compound  space group  theory  result
Ca₃CoO₆Rh  P1̄  hybrid DFT (HSE06)  computed smallest direct band-gap energy Eg,dir 1.61 eV
V2Ru5Rh  I4/mmm  DFT (r2SCAN)  abs. cross section per particle volume (small sphere in water, 400–700 nm) 6.3 μm²/μm³; abs. cross section per particle volume (small sphere in water, 700–1350 nm) 2.4 μm²/μm³
MnS₅Zn₄  Cm  DFT (r2SCAN)  C11 131 GPa; C12 40.9 GPa; C13 52.7 GPa; C22 124 GPa; C23 56.9 GPa; C33 116 GPa
Br₅ClCs₂Np  I4mm  r2SCAN+U  magnetization M 0.0 μB per atom
Nb₅Ta  Cmmm  DFT (r2SCAN)  real relative permittivity (n² − k²) at 633 nm -1.6; Im(ε) at 633 nm 15
Mg₂YZn₄  Immm  DFT (r2SCAN)  mean atomic volume 19 Å³/atom
Cs2Hg3I8  Cm  r2SCAN+rVV10  hole effective mass at 5° from the a* axis 0.64 m_e; effective hole mass along a direction tilted 5° from the c axis 2.0 m_e; hole eff. mass (b direction) 2.9 m_e
BeF₆InK  P2₁/m  DFT (r2SCAN)  number of 3p electrons per potassium atom in filled states 6.0; centre of gravity of the occupied K 3p states with respect to the top of the valence band -8.90 eV; number of 5s electrons per indium atom in filled states 0.4; centre of gravity of the occupied In 5s states with respect to the top of the valence band -4.36 eV; number of 5p electrons per indium atom in filled states 0.6; centre of gravity of the occupied In 5p states with respect to the top of the valence band -2.75 eV
CuLaMg₄  P6̄2m  DFT (r2SCAN)  real relative permittivity (n² − k²) at 633 nm -12; Im(ε) at 633 nm 17
Al₄GeLa₂Pt₃  P4̄m2  DFT (r2SCAN)  reflectance at 450 nm 51 %; reflectance at 550 nm 50 %; reflectance at 633 nm 55 %; reflectance at 650 nm 55 %
Br₅MnTl₂  Cm  r2SCAN+U+rVV10  average QTAIM charge of Tl 0.73 e; average QTAIM charge of Mn 1.37 e; average QTAIM charge of Br -0.57 e
Cd₂₃Th₆  Fm3̄m  DFT (r2SCAN)  N(EF) 0.41 per eV per atom